Simulation summary

crystal	space group	theory	result
H5 Ni1 Ti4	P-4m2	r²SCAN	frequency of the highest optical mode at q = 0 neglecting LO–TO splitting 1392 cm-1; frequency of the lowest-lying optical mode 49 cm-1; H vibrational wavenumber (in phase with its own images) 1275 cm-1
Ba2HfTiO6	Amm2	r²SCAN	frequency of the highest optical mode at q = 0 neglecting LO–TO splitting 714 cm-1; wavenumber of the most intense Raman band in the 120–400 cm⁻¹ region 350 cm-1; Raman scattering efficiency of the strongest peak in the 120–400 cm⁻¹ range 245.2 10⁻⁹ per cm and steradian; total Raman dS/dΩ (non-LO modes, 120–400 cm⁻¹) 608.2 10⁻⁹ per cm and steradian; Raman area ratio A_peak/A_total (strongest peak within 120–400 cm⁻¹ over full spectrum) 18 %
CaRh2P2	I4/mmm	r²SCAN	frequency of the highest optical mode at q = 0 neglecting LO–TO splitting 405 cm-1; frequency of the lowest-lying optical mode 92 cm-1; Ca vibrational wavenumber (in phase with its own images) 196 cm-1
Al1 Cl4 Hg1	P-1	r2SCAN+rVV10	frequency of the highest optical mode at q = 0 neglecting LO–TO splitting 518 cm-1; Raman scattering efficiency of the strongest peak in the 120–400 cm⁻¹ range 191.7 10⁻⁹ per cm and steradian; total Raman dS/dΩ (non-LO modes, 120–400 cm⁻¹) 657.5 10⁻⁹ per cm and steradian; Raman area ratio A_peak/A_total (strongest peak within 120–400 cm⁻¹ over full spectrum) 15 %
H3 Hf1 Ti1	Cmme	r²SCAN	frequency of the highest optical mode at q = 0 neglecting LO–TO splitting 1416 cm-1; frequency of the lowest-lying optical mode 118 cm-1; H vibrational wavenumber (in phase with its own images) 1264 cm-1
BaCaTi2O6	R3	r²SCAN	frequency of the highest optical mode at q = 0 neglecting LO–TO splitting 806 cm-1; wavenumber of the most intense Raman band in the 120–400 cm⁻¹ region 290 cm-1; Raman scattering efficiency of the strongest peak in the 120–400 cm⁻¹ range 2342.3 10⁻⁹ per cm and steradian; total Raman dS/dΩ (non-LO modes, 120–400 cm⁻¹) 4520.3 10⁻⁹ per cm and steradian; Raman area ratio A_peak/A_total (strongest peak within 120–400 cm⁻¹ over full spectrum) 39 %
Co1 Li1 O6 Ti2	R3	r2SCAN+rVV10	frequency of the highest optical mode at q = 0 neglecting LO–TO splitting 754 cm-1; strongest IR peak wavenumber 598 cm-1; relative contribution of the strongest band to the total infrared intensity 30 %; maximum IR mode intensity 3792 km/mol per formula unit; volume-normalized sum of all IR mode intensities 136.44 km/mol per Å³
Cs3 Sb1 Se4	I-43m	r2SCAN+rVV10	frequency of the highest optical mode at q = 0 neglecting LO–TO splitting 238 cm-1; wavenumber of the most intense Raman band 196 cm-1; differential Raman cross-section per unit volume of the most intense peak above 50 cm⁻¹ 1500.7 10⁻⁹ per cm and steradian; combined scattering efficiency of all Raman peaks above 50 cm⁻¹ (longitudinal optical phonons omitted) 2678.4 10⁻⁹ per cm and steradian; integrated intensity of the strongest Raman mode normalized to the total spectral area 56 %
Cl1 F1 K1	I4/mmm	r2SCAN+rVV10	frequency of the highest optical mode at q = 0 neglecting LO–TO splitting 442 cm-1; wavenumber of the most intense Raman band in the 120–400 cm⁻¹ region 280 cm-1; Raman scattering efficiency of the strongest peak in the 120–400 cm⁻¹ range 454.0 10⁻⁹ per cm and steradian; total Raman dS/dΩ (non-LO modes, 120–400 cm⁻¹) 603.8 10⁻⁹ per cm and steradian; Raman area ratio A_peak/A_total (strongest peak within 120–400 cm⁻¹ over full spectrum) 33 %
Rb3KPd2O4	Pmm2	r²SCAN	frequency of the highest optical mode at q = 0 neglecting LO–TO splitting 524 cm-1; relative contribution of the strongest band to the total infrared intensity 35 %; maximum IR mode intensity 1400 km/mol per formula unit; volume-normalized sum of all IR mode intensities 22.73 km/mol per Å³
As2 Pd2 Rb1	C2/m	r2SCAN+rVV10	frequency of the highest optical mode at q = 0 neglecting LO–TO splitting 234 cm-1
Be1 Br3 Cs1	P63/mmc	r2SCAN+rVV10	frequency of the highest optical mode at q = 0 neglecting LO–TO splitting 643 cm-1; wavenumber of the most intense Raman band in the 120–400 cm⁻¹ region 207 cm-1; Raman scattering efficiency of the strongest peak in the 120–400 cm⁻¹ range 86.4 10⁻⁹ per cm and steradian; total Raman dS/dΩ (non-LO modes, 120–400 cm⁻¹) 86.4 10⁻⁹ per cm and steradian; Raman area ratio A_peak/A_total (strongest peak within 120–400 cm⁻¹ over full spectrum) 64 %